crystal & space group & case & functional & remark & result \\
\hline
WF6 adsorbed on fluorinated wurtzite ZnO(10-10), with 11.9 F per nm² & - & coverage 0.75 per nm², intact & r2SCAN+rVV10 & the surface is metastable, as it has a lower form; at best metastable, as a reacted form is lower in r2SCAN+rVV10; a bond of the surface opens & surface distortion energy 3.15 eV; adsorbate deformation energy 3.35 eV; E_int between the deformed adsorbate and surface -7.51 eV; nonlocal vdW term of the adsorption energy -0.57 eV \\
Ru_2/ML-WS₂ (ML = monolayer) & - & energetically best mounded or standing shape & r2SCAN+rVV10 & - & shortest Ru-Ru distance in the cluster 2.30 Å; shortest distance to a surface S atom 2.28 Å; overall charge state of the cluster from Bader charge analysis 0.39 e; net Hirshfeld spin moment of the cluster 5.0 μB; adhesion energy relative to the free cluster frozen in its supported geometry (positive = bound) 2.12 eV \\
gas-phase ligand exchange Ru(acac)2(CO)2 + Si2H6 → RuH(acac)(CO)2 + CH3C(O)CHC(CH3)OSiH2SiH3 & - & acac: acetylacetonate & PBE0-D3(BJ)//ωB97X-D3(BJ) & not checked against measurements & enthalpy of reaction at 298 K 22.4 kJ mol⁻¹ \\
Tl-atom interstitial in amorphous SiCN:H film material with hydrogen concentration of 39 at.% & - & EF at midgap & HSE06 on r2SCAN geometries & not checked against measurements; the glass is a bond-switching model & equilibrium charge state 1 e \\
beta-Ga2O3 & C2/m & Na on Ga's site, octahedral Ga site, charge -2, no free-carrier scattering, 1e20 defects/cm³ & r2SCAN + T-matrix and Boltzmann transport & this method missed its lab check on dopants that give free carriers; the defect's scattering is probably a little low; the longest shear waves are probably too slow & average phonon-defect scattering rate at 1 THz due to force-constant changes only 0.31 ns⁻¹ \\
Ga-for-Al substitution at the (213̄0) 180° domain wall of wurtzite-structure AlN & - & IDB* model, kink interval 2½ cells, step mechanism: kink motion, charge: 0, wall area per defect: 123 Å² & PBEsol on r2SCAN+rVV10 geometries & not checked against measurements & energy barrier for the DW to step through the point defect, easy direction of motion 1.388 eV; energy barrier for the domain wall to step through the defect in the harder direction 1.388 eV; ΔE_barrier for the DW to pass the defect, overall, easier direction 1.502 eV; Ea for domain-wall motion past the defect (overall, hard direction) 1.503 eV; domain-wall propagation barrier in the absence of the defect, at equal wall area 1.397 eV \\
Al & Fm-3m & step along [011] on the (100) surface, unreconstructed, one layer high, from the vicinal (3 -1 1) surface with terraces 4.3 Å wide & LDA on rescaled PBEsol geometries & rough, as it depends on the slab's thickness; such dipoles came out smaller than the few measured ones & step dipole moment per repeat unit (positive when it reduces the work function) 0.037 D \\
one Ru atom on free-standing monolayer 1H-MoS₂ with one S vacancy in the top face, under 4% biaxial tensile strain & - & at the saddle point for penetration through the sheet & r2SCAN+rVV10 & - & energy penalty for distorting the sheet 2.12 eV \\
dissociation of adsorbed SiF₃ into SiF₂* and F* on Si-terminated C54 TiSi₂(111) & - & - & rev-vdW-DF2 & - & silicon-fluorine distance in the activated complex (bond being broken) 2.32 Å; magnitude of the imaginary vibrational wavenumber at the saddle point, slab kept rigid 82 1/cm; q_ads(TS), net Bader charge -0.92 e; ZPE(TS) − ZPE(reactant state) -0.03 eV \\
InGaZnO₄ in the amorphous phase & - & Ga atom (bonded to 5 O at 1.86 to 2.00 Å), quenched structure 7, no defects & LAK on r2SCAN geometries & such values missed their lab check; a learned potential made the glass & ⁷¹Ga quadrupolar coupling constant C_Q 14.5 MHz \\
gas-phase reaction Te(NCO)2 → Te(NCO) + NCO & - & - & a collision-limit estimate on CCSD(T)//PBE0-D3(BJ) & not checked against measurements & maximum possible log10 k∞ at 200 °C, k∞ in s⁻¹ -9.0; maximum possible log10 k∞ at 300 °C, k∞ in s⁻¹ -4.3; maximum possible log10 k∞ at 400 °C, k∞ in s⁻¹ -0.9 \\
aniline adsorbed on amorphous SiO2 with 4.1 F per nm² & - & molecular adsorbate, areal density 0.69 nm⁻² & ωB97M-V//r2SCAN+rVV10 & not checked against measurements; one small patch, and a learned potential made the glass; the surface is metastable, as it has a lower form & E_ads (negative for stable adsorption) -0.77 eV \\
saddle point of the gas-phase CH₃CH₂OH + c-(CH₂SiH₂CH₂SiH₂) → CH₃CH₂OSiH₂CH₂SiH₂CH₃ reaction & - & singlet path; second reactant: a molecular model of a carbosilane ring of two Si; surface modeled: a low-k organosilicate & ωB97X-D3(BJ) & - & absolute value of the imaginary frequency 646 1/cm; Hirshfeld partial charge summed over the first reactant's atoms 0.20 e \\
gaseous WCl2(NH2)⁻ & - & triplet, anion of: amidodichlorotungsten & PBE0-D3(BJ)//ωB97X-D3(BJ) & a ground state's spin is unsure & electronic energy of the quintet relative to the triplet -0.06 eV \\
β-Si₃N₄ (0001) facet functionalized with NH₂ at 6.0/nm² and NH at 6.0/nm² & - & Zr atom (bonded to 4 Cl, and to N of the surface) of intact adsorbed ZrCl4, surface concentration Γ = 0.67 nm⁻² & r2SCAN ΔSCF on r2SCAN+rVV10 geometries & not checked against measurements; less sure for a transition metal in a compound & initial-state component of the Zr 3d5/2 binding energy shift with respect to Zr coordinated by 4 Cl atoms in gaseous ZrCl₄ -1.40 eV \\
orthorhombic NbPtSi & Pnma & geometry optimized at the r²SCAN level, axis convention b < a < c & LAK + Boltzmann transport with a constant mean free path & not checked against measurements & relative resistivity change in a transverse magnetic field (orbital effect, averaged over three axes, B times mean free path of 100 T nm) 2.7 %; relative resistivity change in a transverse magnetic field (orbital effect, averaged over three axes, B times mean free path of 1000 T nm) 75 %; orbital magnetoresistance with field parallel to current (average of three axes, B times mean free path = 100 T nm) 1.8 %; orbital magnetoresistance with field parallel to current (average of three axes, B times mean free path = 1000 T nm) 34 % \\
Ge–Si bond-breaking step for Ge(OSiH₃)(SiH₃)₂-SiH₃ + OH⁻ in aqueous solution (cluster model of the SiGe underlying the native oxide) & - & with 3 extra explicit water molecules and 1 M etchant, via an associative route & PBE0-D3(BJ)/SMD//B3LYP-D4 & this method missed its lab check; rough, as its top isn't a saddle; ωB97M-V's barriers for Ge and SiGe are far above those from measured etch rates & largest free energy barrier at 25 °C measured from the reactants or any preceding minimum 107.5 kJ mol⁻¹; per-bond log10 TST rate (rate in s⁻¹) for 1 M etchant at T = 25 °C -6.0 \\
the reaction CH3OH* → CH2OH* + H* on Ru/Si-terminated CsCl-type RuSi(110) & - & - & r2SCAN+rVV10//rev-vdW-DF2 & the same calculation in rev-vdW-DF2 missed its lab check & intrinsic activation energy of the surface step, from the adsorbed reactant 1.23 eV; ETS − E(gas-phase reactant) 0.52 eV \\
the reaction SiHCl2* → SiCl2* + H* on Ni(111) & - & - & optB88-vdW//rev-vdW-DF2 & the same calculation in rev-vdW-DF2 missed its lab check; the saddle is mainly another motion than the bond's breaking & intrinsic activation energy of the surface step, from the adsorbed reactant 0.04 eV \\
cubic cobalt monosilicide & P2₁3 & Ga(Si) defect & RPBE & not checked against measurements & formation energy relative to the most stable Ga site in the extreme Co-rich limit, where a native defect has zero formation energy 0.00 eV; formation energy relative to the most stable Ga site in the extreme Si-rich limit, where a native defect has zero formation energy 0.00 eV; ΔEf relative to the most stable Ga site (midpoint chemical potentials) 0.00 eV \\
amorphous Ta2O5 with 4.7 OH per nm², carrying the product of O-H* + MoO2Cl2 → O-MoO2Cl* + HCl & - & reaction MoO2Cl* + H2 → MoHOCl(OH)*, 1.27 nm² cell, gas at 10 Pa & transition-state theory on ωB97M-V//r2SCAN+rVV10 & not checked against measurements; one patch of a glass that a learned potential made; the adsorbed and transition states count from slightly different forms of the surface; the precursor's own reaction is doubtful; the product can fall back, so it assumes a further step that takes 1 s; the reference surface relaxed to a lower form; the slab has a lower form; with estimated vibrations & log10(net TOF / s⁻¹) at 150 °C, without competing reactions -16.9; log10(net TOF / s⁻¹) at 250 °C, without competing reactions -13.7; log10(net TOF / s⁻¹) at 350 °C, without competing reactions -13.3; log10(net TOF / s⁻¹) at 450 °C, without competing reactions -13.1 \\
cubic indium phosphide & F4̄3m & (111) coherent twin boundary, rotational twin, under 2% in-plane biaxial compression & r²SCAN & - & dilatation normal to the fault plane 0.005 Å; −eΔφ across the fault, going toward the cation face (φ = electrostatic potential) 0.006 eV \\
theta-alumina & - & F(O) defect, ground-state structure at each charge state q & DD-r2SCAN & not checked against measurements & min eig(Pij), elastic dipole tensor, q = -1, EF − E_VBM = 0 (positive for expansion) -1.3 eV; middle principal elastic dipole moment at charge -1, Fermi level at VBM (sign convention: positive expands the crystal) 7.8 eV; largest principal elastic dipole component, q = -1, Fermi level referenced to and set at the VBM (positive sign for lattice dilation) 18.8 eV \\
gas-phase reaction HfI4 + HOSiH2OSiH2OH → Hf(OSiH2OSiH2OH)I3 + HI & - & path: proton relay through the neighboring OH; second reactant: a molecular model of a pair of neighbouring silanols; surface modeled: silica & PBE0-D3(BJ)//ωB97X-D3(BJ) & not checked against measurements; the direct proton transfer may be lower & TS enthalpy at 298 K relative to separated reactants (singlet pathway, step 2 of 2) -63.9 kJ mol⁻¹ \\
hydroxylated m-HfO₂(1̄11) with terminal and bridging OH coverages of 2.3 and 2.3 nm⁻² & - & C atom (bonded to H and 2 C; one of 3 alike) of intact adsorbed pyridine, surface concentration Γ = 0.76 nm⁻² & PBEsol ΔSCF on r2SCAN+rVV10 geometries & its lab check passed, but had no case like this & C 1s binding energy (referenced to the vacuum level of the adsorbate-free surface, calibrated to one measured line) 290.81 eV \\
amorphous In-Ga-Zn-O (In:Ga:Zn = 2:1:1) & - & O atom (bonded to 2 In, 1 Ga and 1 Zn; 3.34 Å from the defect) at an O vacancy holding one H (charge +1; as H on metal; the missing O was bonded to 2 Ga and 1 Zn; nearest metals Ga at 1.9 Å, Zn at 1.9 Å, Ga at 2.4 Å, Ga at 2.4 Å and Ga at 3.4 Å) & r²SCAN & such values missed their lab check; a learned potential made the glass & ¹⁷O C_Q 2.52 MHz; asymmetry parameter η of the electric field gradient tensor 0.69 \\
surface reaction CH₂NH* → CHNH* + H* on the Si-terminated PtSi(011) surface (axes b < a < c) & - & - & rev-vdW-DF2 & not checked against measurements & reaction energy E_rxn, non-interacting separate adsorbates 0.39 eV \\
gas-phase reaction Al(tfac)3 → Al(tfac)2 + tfac & - & tfac: trifluoroacetylacetonato & a collision-limit estimate on ωB97M-V//PBE0-D3(BJ) & not checked against measurements; the program warned about an electronic state & maximum possible log10 k∞ at 200 °C, k∞ in s⁻¹ -30.0; maximum possible log10 k∞ at 300 °C, k∞ in s⁻¹ -20.9; maximum possible log10 k∞ at 400 °C, k∞ in s⁻¹ -14.6 \\
tetragonal BaMg₄Ge₃ & P4/mmm & crystal structure from r2SCAN & r²SCAN & its Fermi surface is small, so slight doping could change this greatly & G/A (ballistic) across (001) 0.0385 ×10¹⁵ S/m²; G/A (ballistic) across (100) 0.0410 ×10¹⁵ S/m²; G/A (ballistic) across (110) 0.0458 ×10¹⁵ S/m²; G/A (ballistic) across (101) 0.0428 ×10¹⁵ S/m²; G/A (ballistic) across (111) 0.0454 ×10¹⁵ S/m² \\
an O vacancy near the interface of SiO2 on 4H-SiC(11-20) & - & 4.0 Å into the amorphous SiO2 from interface 2, at a site bonded to 2 Si, Fermi level at the VBM of 4H-SiC, against O2 molecules & r²SCAN & one site in one model; not converged with the cell's size; not checked against measurements & ΔHf (q = +2) 5.26 eV; ΔHf (q = +1) 5.86 eV \\
(0001) face of ruthenium with 25% of its hcp hollows filled by oxygen in a 2×2 superstructure & - & C atom (bonded to 3 H and C) of intact adsorbed MeCHO, surface concentration Γ = 0.99 nm⁻² & r2SCAN+rVV10 & - & d_C-H 1.09 Å; bond distance R(C–C) 1.48 Å; height z (z = 0 at the top heavy atom of the adsorbate-free surface) 3.2 Å \\
aluminum nitride & - & C(N)–Hᵢ complex, charge +1, spin 1/2, about Cs symmetry, nucleus: Al with 3 N at 1.83 to 1.88 Å, 1 H at 1.97 Å and 1 C at 2.03 Å, 2.03 Å from the atom with the most spin, mean of 2 alike & PBEsol on HSE06 geometries & - & ²⁷Al nuclear quadrupole coupling constant (NQCC) 6.82 MHz; spin density integrated over the atom's Voronoi cell 0.009 electrons \\